First-principles data

| compound | space group | theory | remark | ΔH_mix relative to InSb (F-43m) and AlSb (F-43m) [meV per atom] |
|---|---|---|---|---|
| ordered Al0.5In0.5Sb | P-4m2 | rev-vdW-DF2 | doubtful: it includes the strain energy of another functional's geometry | 9.038 |